First-principles data

With MACE-MPA-0 (machine-learned potential), we obtain for ScBiAl2O6 in R3, no. 146 (+1.6% uniaxial deformation along [0001], cell otherwise fixed) a strain energy of 1.779 meV/atom and a uniaxial stress (tension positive) of 3.273 GPa.
With MACE-MPA-0 (machine-learned potential), we obtain for Cd5HgS6 in P3m1 (+1.12% shear strain between [0001] and [11-20]) a strain energy of 0.133 meV/atom and a τ_shear of 0.143 GPa.
Calculations on Zr3HfO8 in Pmm2, no. 25 (uniaxial strain ∥ [001]: +2%) with PET-MAD-S 1.6 (machine-learned potential) yield a strain energy of 3.780 meV/atom and a uniaxial stress (tension positive) of 5.256 GPa.
With MACE-MPA-0 (machine-learned potential), we obtain for AlGaF6 in R-3, no. 148 (ε_biax = +0.75% in the (0001) plane) a strain energy of 0.182 meV/atom and a mean in-plane stress (negative in compression) of 0.318 GPa.
With MACE-MPA-0 (machine-learned potential), we obtain for ZrO2 in Pbcn (+6.75% shear strain between [100] and [001]) a strain energy of 18.66 meV/atom and a τ_shear of 6.637 GPa.
Calculations on Sr2RuSnO6 in I4/m, no. 87 (uniaxial strain ∥ [001]: -0.8%) with SevenNet-0 (machine-learned potential) yield a strain energy of 0.462 meV/atom and a uniaxial stress (tension positive) of -1.407 GPa.
With PET-OMAD-S (machine-learned potential), we obtain for AgTlTe in Pnma, no. 62 (ε_biax = -0.8% in the (001) plane) a strain energy of 0.290 meV/atom and a mean in-plane stress (negative in compression) of -0.218 GPa.
With PET-OMat-S+D3(BJ) (machine-learned potential), we obtain for wurtzite carborundum (+1% equibiaxial strain in (0001), other strain components zero) a strain energy of 3.874 meV/atom and a mean in-plane stress (negative in compression) of 5.873 GPa.
With SevenNet-l3i5 (machine-learned potential), we obtain for SnHfS3 in Pnma, no. 62 (-3% uniaxial deformation along [010], cell otherwise fixed) a strain energy of 6.117 meV/atom and a uniaxial stress (tension positive) of -2.676 GPa.
Calculations on SnSi2CGe2 in P3m1 (-2% biaxial strain in the (0001) plane) with PET-MAD-S 1.6+D3(BJ) (machine-learned potential) yield a strain energy of 10.40 meV/atom and a mean in-plane stress (negative in compression) of -4.486 GPa.
Calculations on Ba3Cd2Sb4 in C2/m, no. 12 (uniaxial strain ∥ [010]: +1%) with DFT (PBE) yield a strain energy of 0.371 meV/atom and a uniaxial stress (tension positive) of 0.373 GPa.
With MACE-MPA-0 (machine-learned potential), we obtain for Sn3PbSe2Te2 in I4/mmm, no. 139 (ε_biax = +3% in the (001) plane) a strain energy of 16.64 meV/atom and a mean in-plane stress (negative in compression) of 2.667 GPa.